Computed values

Q: What does r²SCAN give for a freestanding sheet of BiTeCl?
A: The lattice constant a is 4.283 Å, the mean distance to the nearest neighbour is 2.975 Å and the height between the outermost atoms is 3.358 Å.